Crystal; Symmetry; Theory; Result
barium zinc selenide (Ba₂ZnSe₃); Pnma, #62; G0W0 from HSE06; "lowest direct QP gap from one-shot GW starting from HSE06 3.40 eV; G0W0 offset of the lowest direct gap above the band gap (HSE06 starting point) 0.00 eV"
CaInSb; Cmcm; vdW-DF-cx; computed band-gap energy 0.0 eV